{"compound": "amorphous InGaZnO4 (cooled at 3 K/ps)", "system": "O atom (bonded to 1 In, 2 Ga and 1 Zn; 2.64 Å from the defect) at an O vacancy holding one H (charge -1; as H on metal; the missing O was bonded to 2 Ga and 2 Zn; nearest metals Zn at 1.3 Å, Zn at 1.6 Å, Ga at 2.3 Å, In at 2.8 Å and Ga at 3.2 Å)", "method": "HSE06 on r²SCAN geometries", "remark": "such values missed their lab check; a learned potential made the glass; it may ionize in a larger cell; metals trap two of the electrons, and in HSE06 such forms are almost never as stable as charge +1", "nuclear quadrupole coupling constant C_Q of ¹⁷O [MHz]": 3.74}